Simulation summary

| Compound | Symmetry | Case | Functional | Remark | Result |
|---|---|---|---|---|---|
| α-cristobalite SiO2(101) with 4.9 single silanols per nm² | - | loss peak (mostly the O-H stretch of OH bonded to Si) in the infrared difference spectrum (after less before, reacting groups only, field normal to the surface, 20 cm-1 line width) of the step La-O-H* + HfCl4 → La-O-HfCl3* + HCl (earlier: LaCp3 binds at O-H and loses Cp as CpH, then H2O replaces the grafted group's Cp with OH, releasing CpH (twice)), 1.6 nm² cell | r2SCAN+rVV10 | such values missed their lab check in r2SCAN+rVV10; other bonds also changed, which the equation doesn't show; the product may have lower forms | harmonic frequency 3837 cm-1 |
| aqueous reaction NH2OH + H15FOSi10 (SMILES O[Si]1(F)[SiH]2[SiH2][SiH]3[SiH2][SiH]([SiH2]2)[SiH2][SiH]1[SiH2]3) → H18FNO2Si10 (SMILES NO[Si](O)(F)[SiH]1[SiH2][SiH]2[SiH2][SiH2][SiH2][SiH]([SiH2]2)[SiH2]1) | - | undissociated molecules at 1 mol/L in pure water, no explicit solvent | LC-ωPBE-D3(BJ)/SMD//B3LYP-D4 | checked against only a few measurements | free-energy change ΔG from reactants to products at 25 °C -51.7 kJ/mol |
| HfO2/Si(001) | - | Si atom (bonded to 1 H at 1.51 Å, 1 O at 1.65 Å and 2 Si at 2.39 to 2.42 Å; bonded to the added H; 0.1 Å into the Si from the interface) at an O vacancy with added 2 H (charge 0; at the interface) in a stack | HSE06 ΔSCF | atoms' shifts narrowly missed their lab check; one small model of the interface; the frozen core made Si's shifts 12% too large in test molecules | binding-energy shift of the Si 2p photoemission line from its mean position in the defect-free Si interior 1.22 eV |
| H_i in a-In-Mg-O (In:Mg = 5:1) | - | mean over samples | HISS | a learned potential made the glass; not checked against measurements; some of its traps are shallow in r2SCAN, and may ionise in a larger cell | +1/-1 transition level depth below the conduction band edge, from the global-minimum site of each charge state -0.67 eV |
| gaseous Re(OH)2 | - | name: dihydroxorhenium | binary-encounter-Bethe (BEB) theory on G0W0 levels//ωB97X-D3(BJ) | not checked against measurements; a ground state's spin is unsure | electron-impact ionization rate constant (Maxwellian EEDF, T_e = 2 eV) 7e-16 m³/s; electron-impact ionization rate constant (Maxwellian EEDF, T_e = 3 eV) 4e-15 m³/s; electron-impact ionization rate constant (Maxwellian EEDF, T_e = 5 eV) 2e-14 m³/s; electron-impact ionization rate constant (Maxwellian EEDF, T_e = 10 eV) 8.5e-14 m³/s |
| amorphous mixed oxide of indium, gallium and zinc in the atomic proportions 2:3:1 | - | In atom (bonded to 5 O; to 6 O without the defect; 2.44 Å from the defect) at an O vacancy (charge 0; the missing O was bonded to 1 In, 1 Ga and 2 Zn; nearest metals Ga at 1.3 Å, Zn at 1.8 Å, Zn at 1.9 Å, In at 2.4 Å and In at 3.3 Å) | r2SCAN | such values missed their lab check, which had only other elements; a learned potential made the glass; the sign means little, as η is near 1 | ¹¹⁵In quadrupole coupling C_Q (eQV_zz/h) -345 MHz; asymmetry parameter of the nuclear quadrupole interaction 0.94 |
| polar o-ZrO2 with 12.5% of the cations replaced by Ce | - | clamped to the polar phase's (001) plane at 0% biaxial strain, in its own lowest orientation, one quasi-random Zr28Ce4O64 cell | PBEsol | not checked against measurements | ΔE vs. polar Pca21 film 0.0 meV per formula unit |
| β-Ga2O3 | C2/m | Be on Ga's site next to interstitial H, in its lowest form at each charge | r2SCAN | not checked against measurements | trace of the relaxation volume tensor for q = +1, E_F at the VBM -4.7 Å^3; defect relaxation volume in charge state +1 at E_F = E_CBM 2.5 Å^3 |